With r2SCAN+rVV10, we obtain for Mg4PdTl (I422) a DOS within ~0.2 eV of EF of 0.340 states/eV per atom. Calculations on MoZr2TiN4 (Pmm2) with mBEEF yield a DOS within ~0.2 eV of EF of 0.399 states/eV per atom. Calculations on ZrTa2C (Cmmm) (ε_biax = +2% in the (001) plane) with HISS yield a DOS within ~0.2 eV of EF of 0.484 states/eV per atom, a Fermi velocity averaged over the Fermi surface of 4.545 10⁵ m/s, an elastic strain energy of 19.39 meV atom⁻¹ and an average in-plane normal stress (+ tensile, − compressive) of 9.040 GPa. With AM05, we obtain for RuPtO4 (Cmmm) (ε_biax = -1.2% in the (001) plane) a DOS within ~0.2 eV of EF of 0.635 states/eV per atom, an elastic strain energy of 4.126 meV atom⁻¹ and an average in-plane normal stress (+ tensile, − compressive) of -4.858 GPa. Calculations on VRu2Si (Fm-3m) (at 5 GPa) with hybrid DFT (HSE06) (remark: not the ground state) yield a DOS within ~0.2 eV of EF of 0.413 states/eV per atom, a spin polarization near the Fermi level of 99.60 % and a largest on-site spin moment of 1.122 μB. With DFT (r2SCAN), we obtain for ZrNi2Si2 (I4/mmm) (uniaxial [001] strain of +1.5%, laterally clamped) a DOS within ~0.2 eV of EF of 0.578 states/eV per atom, an orientationally averaged unscreened plasma frequency of 5.231 eV, an intraband plasma energy for polarisation parallel to the basal plane of 4.521 eV, a Drude plasma energy ħω_p along the c axis of 6.419 eV, a mean ρ0 × λ over crystal directions of 9.845 10⁻¹⁶ Ω m² and an in-plane ρλ product of 12.07 10⁻¹⁶ Ω m². Calculations on Ge3Si2C (P3m1) (ε_biax = +0.8% in the (11-20) plane) with r2SCAN+SOC yield a DOS within ~0.2 eV of EF of 0.061 states/eV per atom, an elastic strain energy of 1.566 meV atom⁻¹ and an average in-plane normal stress (+ tensile, − compressive) of 1.704 GPa. Calculations on AgPdO2 (Pmmm) (constrained to the AgCuO2 lattice) with DFT (PBEsol) yield a DOS within ~0.2 eV of EF of 0.386 states/eV per atom and a Fermi velocity averaged over the Fermi surface of 3.424 10⁵ m/s. With M06-SX, we obtain for Cd2LaZn3 (P6/mmm) a DOS within ~0.2 eV of EF of 0.263 states/eV per atom. With hybrid DFT (HSE06), we obtain for B2 PdIn (ε_biax = +1% in the (111) plane) a DOS within ~0.2 eV of EF of 0.267 states/eV per atom, a Fermi velocity averaged over the Fermi surface of 12.89 10⁵ m/s, an elastic strain energy of 2.711 meV atom⁻¹ and an average in-plane normal stress (+ tensile, − compressive) of 2.328 GPa. With DFT (r2SCAN), we obtain for PtNi5Sn2 (I4/mmm) (remark: doubtful: the average over energy may be far from the value at the Fermi level itself, and can even change the other way) a DOS within ~0.2 eV of EF of 0.540 states/eV per atom. With r2SCAN+SOC, we obtain for AgSc2Au (Fm-3m) (on the lattice of MgSc2Au) a DOS within ~0.2 eV of EF of 0.695 states/eV per atom and a Fermi velocity averaged over the Fermi surface of 4.153 10⁵ m/s. With DFT (LDA), we obtain for Ru2NiAl3 (Cmmm) a DOS within ~0.2 eV of EF of 0.262 states/eV per atom. Calculations on Rh2CuAl3 (P3m1) with DFT (PBEsol) yield a DOS within ~0.2 eV of EF of 0.546 states/eV per atom, a VRH shear modulus G of 76.34 GPa, a VRH Young's modulus of 195.7 GPa, an elastic tensor component C11 of 247.2 GPa, an elastic tensor component C12 of 102.7 GPa and an elastic tensor component C13 of 81.53 GPa. Calculations on SnPdTe3S (Cm) with HSE06+D3(BJ) (remark: doubtful) yield a DOS within ~0.2 eV of EF of 0.325 states/eV per atom. With rev-vdW-DF2, we obtain for HfZrS2Te2 (Cm) a DOS within ~0.2 eV of EF of 0.130 states/eV per atom. Calculations on SrCoSi (P4/nmm) with TPSS yield a DOS within ~0.2 eV of EF of 0.575 states/eV per atom. With r2SCAN-L, we obtain for LuNi4Au (F-43m) (on the lattice of HfNi4Au) a DOS within ~0.2 eV of EF of 0.971 states/eV per atom. Calculations on Ti6BSi2 (P-62m) with DFT (PBEsol) yield a DOS within ~0.2 eV of EF of 0.726 states/eV per atom. Calculations on BaAuAl6 (P4/mmm) with rSCAN yield a DOS within ~0.2 eV of EF of 0.248 states/eV per atom. With LAK, we obtain for Mg6IrAg2 (P-3m1) (constrained to the Mg6IrRh2 lattice) a DOS within ~0.2 eV of EF of 0.331 states/eV per atom. Calculations on Co4Rh (I4/m) (ε_biax = +2% in the (001) plane) with DFT (LDA) yield a DOS within ~0.2 eV of EF of 1.523 states/eV per atom, a spin polarization near the Fermi level of -42.15 % and a largest on-site spin moment of 1.679 μB. With AM05, we obtain for beta1-Ni3Si a DOS within ~0.2 eV of EF of 0.557 states/eV per atom and a Fermi velocity averaged over the Fermi surface of 1.497 10⁵ m/s. Calculations on YAu3Ge (P4mm) with hybrid DFT (HSE06) yield a DOS within ~0.2 eV of EF of 0.343 states/eV per atom. Calculations on RbLiZnF6 (P312) (constrained to the RbLiHgF6 lattice) with WC (remark: doubtful: a missing or small moment may come from starting with too little spin, or none) yield a DOS within ~0.2 eV of EF of 2.109 states/eV per atom. Calculations on ZrSbSe (Immm) with MS-PBEl yield a DOS within ~0.2 eV of EF of 0.188 states/eV per atom. Calculations on TiVWSi6 (Fmm2) with HSE12s yield a DOS within ~0.2 eV of EF of 0.229 states/eV per atom. Calculations on SrRhSn (P4/nmm) with rMS-RPBEl yield a DOS within ~0.2 eV of EF of 0.754 states/eV per atom. Calculations on ordered W0.375Mo0.625 (P4/mmm) (constrained to the W3Cr5 lattice) with optB88-vdW yield a DOS within ~0.2 eV of EF of 0.545 states/eV per atom. With DFT (LDA), we obtain for Y2AgSn (Fm-3m) a DOS within ~0.2 eV of EF of 0.985 states/eV per atom, a Fermi velocity averaged over the Fermi surface of 2.264 10⁵ m/s, a VRH shear modulus G of 27.41 GPa, a VRH Young's modulus of 73.93 GPa, an elastic tensor component C11 of 99.82 GPa and an elastic tensor component C12 of 71.96 GPa. Calculations on CrB-type NiB with HSEsol yield a DOS within ~0.2 eV of EF of 0.187 states/eV per atom and a Fermi velocity averaged over the Fermi surface of 6.855 10⁵ m/s. Calculations on Pb2BeS3 (Immm) with DFT (r2SCAN) yield a DOS within ~0.2 eV of EF of 0.077 states/eV per atom.